First-principles data

## NbRhSb (F-43m, #216), (110) surface, 4.3 Å film
r2SCAN meta-GGA results
remark: doubtful
highest spin moment of any atom: 0.617 μB

## CsReCl6 (R-3, #148), (11-20) surface, 9.3 Å film
HSE06 hybrid DFT results
highest spin moment of any atom: 1.373 μB

## AlVNb2O8 (Cm, #8)
DFT (PBEsol) results
highest spin moment of any atom: 1.658 μB
ΔH_mix relative to AlNbO4 (C2/m) and VNbO4 (C2/m): 9.824 meV per atom

## HoOF (R-3m, #166), (0001) surface, 12.5 Å film
DFT (PBEsol) results
highest spin moment of any atom: 3.859 μB